With HSE06@PBE, we obtain for the (110) face of BeO$_{2}$Zn [#122] (t$_{film}$ = 7.5 Å) a theoretical E$_{gap}$ of 4.5 eV.
With HSE03, we obtain for AlKTe$_{2}$ [#140] a theoretical E$_{gap}$ of 2.2 eV.